DFT results

* melt-quenched amorphous InGaZnO$_4$ (quench rate 3 K/ps), Ga atom (bonded to 4 O; 3.44 Å from the defect) at interstitial H (charge +1; as a hydroxyl; nearest metals Ga at 2.3 Å, In at 2.5 Å, In at 2.8 Å, In at 3.1 Å and Zn at 3.2 Å): r2SCAN meta-GGA (remark: such values missed their lab check; a learned potential made the glass; the sign means little, as η is near 1) C_Q (e²qQ/h) of ⁷¹Ga -21.9 MHz, EFG tensor asymmetry 0.94